Simulation summary

[PBE] hafnium germanate (R-3m): theoretical VBM–CBM gap = 1.6 eV
[GW (G0W0 from PBE)] FePI (Pmn21), +2% uniaxial strain along [010], other dimensions held: theoretical VBM–CBM gap = 0.6 eV
[PBEsol] Li3Ti8O16 (P-4m2), +1.5% uniaxial strain along [001]: theoretical VBM–CBM gap = 0.0 eV
[PBE] ordered Mg0.375Zn0.625O (Imm2): theoretical VBM–CBM gap = 1.6 eV
[rev-vdW-DF2] MnNbCl6 (P-31m), on the lattice of MnNbBr6 (remark: doubtful: the gap is so narrow that the bands may be crossed or inverted): theoretical VBM–CBM gap = 0.0 eV
[PBEsol] ZnO (Fm-3m), on the lattice of NiO: theoretical VBM–CBM gap = 1.4 eV; vs observed: unstrained ZnO (P63mc): band gap = 3.37 eV (300 K)
[PBE] Li4GeO4 (Cmcm): theoretical VBM–CBM gap = 4.4 eV
[PBE0] MgO (Pm-3n): theoretical VBM–CBM gap = 5.2 eV; vs observed: MgO (Fm-3m): band gap = 7.8 eV (direct)
[HSE06] Sn4C3Ge (P-43m): theoretical VBM–CBM gap = 0.0 eV
[HSEsol] ordered BaHg0.5Zn0.5O2 (P4/mmm), +2% biaxial strain in the (001) plane: theoretical VBM–CBM gap = 1.1 eV
[vdW-DF-cx] PbTiO2Se (P4/mmm): theoretical VBM–CBM gap = 0.0 eV
[PBEsol] ordered Sn0.5Ge0.25Si0.25 (R3m): theoretical VBM–CBM gap = 0.0 eV
[GW (G0W0 from PBE)] WSTe (R3m), +1% biaxial strain in the (0001) plane, other dimensions held: theoretical VBM–CBM gap = 0.8 eV
[HSEsol] ordered Sn0.5Ge0.5O2 (Cmmm), -1.5% uniaxial strain along [001]: theoretical VBM–CBM gap = 2.9 eV
[GW (G0W0 from PBE)] ScBN2 (P3m1): theoretical VBM–CBM gap = 2.8 eV
[B3LYP] ordered In0.75Al0.25Sb0.75As0.25 (R3m): theoretical VBM–CBM gap = 0.8 eV